DFT results

Calculations on La2YBi2 [P4/mbm] with r2SCAN+rVV10 yield a computed band gap with spin-orbit coupling of 0.00 eV. Calculations on Ba6Bi2IBr3 [C2/m] with r2SCAN+rVV10 yield a states at the Fermi level of 0.40 per eV per atom. Calculations on Cs5BiO4F2 [Amm2] with r2SCAN+rVV10 yield a mean Bader charge (Cs) of 0.86 e, a mean Bader charge (Bi) of 2.28 e, a mean Bader charge (O) of -1.20 e and a mean Bader charge (F) of -0.88 e. With DFT-r2SCAN, we obtain for Mg5In4 [I4/mmm] a mean Bader basin volume (Mg) of 12.2 Å³ and a mean Bader basin volume (In) of 36.6 Å³.